B₄Ce (P4/mbm); r2SCAN; D_calc: 5.80 g/cc; decomposition energy (negative if stable): -82 meV atom⁻¹; E_coh per atom: 6.41 eV per atom; total density of states (TDOS) at EF: 0.56 per eV per atom; vs experiment: density 5.74 g/cm³ (theoretical density)